| compound | space group | system | functional | mean radial displacement of the defect's first coordination shell (positive outward) [Å] | maximum host-atom displacement Δr_max [Å] |
|---|---|---|---|---|---|
| SnPtSSe3 | P3m1 | neutral Sn-on-S antisite, 24-atom cell | PBE+D3(BJ) | 0.037 | 0.101 |
| Ti5CN4 | C2/m | neutral C-on-N antisite (site 2 of 2), 30-atom cell | r²SCAN | -0.016 | 0.027 |
| MoWS2Te2 | P3m1 | neutral Te vacancy (next to 3 Mo), 24-atom cell | PBE+D3(BJ) | -0.052 | 0.074 |
| hexagonal TaTiSi2 | P-6m2 | neutral Si monovacancy, 36-atom supercell | GGA-PBEsol | -0.120 | 1.433 |
| MgZn2Se3 | P3m1 | neutral Mg vacancy, 24-atom cell | r²SCAN | -0.102 | 0.108 |
| Na3Li3Cl4I2 | P2/m | neutral Na vacancy (next to 3 Cl and 3 I), 24-atom cell | GGA-PBEsol | -0.013 | 0.221 |
| SnGe3Si2N8 | Pm | neutral N vacancy (site 2 of 8), 28-atom cell | GGA-PBEsol | -0.104 | 0.536 |
| trigonal Cs3As5O9 | P31m | neutral As monovacancy (site 2 of 2), 34-atom supercell | GGA-PBE | -0.104 | 1.163 |
| spinel zinc indate | - | neutral Zn monovacancy, 28-atom supercell | GGA-PBE | 0.184 | 0.184 |
| tetragonal ordered Hf0.25Zr0.25Ti0.5O2 | I-4 | neutral Ti monovacancy (site 1 of 2), 24-atom supercell | GGA-PBE | 0.187 | 0.287 |
| tetragonal NiPtCoFe | P4/mmm | neutral antisite Ni on the Pt sublattice, 32-atom supercell | GGA-PBE | -0.040 | 0.058 |
| SnBi4Te7 | P-3m1 | neutral Bi-on-Te antisite (site 1 of 4), 36-atom cell | rev-vdW-DF2 | -0.030 | 0.042 |
| cubic Ni3CoSi8 | Pm-3m | neutral Ni monovacancy, 24-atom supercell | GGA-PBEsol | -0.052 | 0.238 |
| trigonal In3PAs2 | P3m1 | neutral P monovacancy, 24-atom supercell | GGA-PBE | -0.160 | 0.635 |
| hexagonal AlAg | P-6m2 | neutral Ag monovacancy, 36-atom supercell | GGA-PBE | -0.062 | 0.091 |
| rhombohedral ordered Sc0.4In0.2Al0.4N | R3m | neutral In monovacancy, 40-atom supercell | GGA-PBEsol | 0.079 | 0.114 |
| orthorhombic silicon(IV) oxide | Fddd | neutral O monovacancy (site 2 of 2), 36-atom supercell | GGA-PBEsol | -0.280 | 0.282 |
| cubic titanium monohydride | Fm-3m | neutral Ti monovacancy, 54-atom supercell | r²SCAN | 0.090 | 0.090 |
| rhombohedral AlGaNP | R3m | neutral antisite Ga on the P sublattice, 28-atom supercell | GGA-PBE | 0.093 | 0.204 |
| cubic PbZn | Pm-3m | neutral antisite Zn on the Pb sublattice, 32-atom supercell | GGA-PBE | -0.422 | 0.936 |
| cubic iron thiochromite | Fd-3m | neutral Cr monovacancy, 28-atom supercell | GGA-PBEsol | 0.107 | 0.157 |
| trigonal WNbS3Se | P3m1 | neutral antisite Se on the W sublattice, 24-atom supercell | PBE+D3(BJ) | 0.101 | 0.188 |
| Hf4TiS2Se8 | P3m1 | neutral Ti-on-Hf antisite (site 1 of 4), 45-atom cell | r²SCAN+D3(BJ) | -0.074 | 0.081 |
| hexagonal tantalum(IV) carbide | P63mc | neutral Ta monovacancy (site 2 of 2), 32-atom supercell | GGA-PBEsol | 0.208 | 0.676 |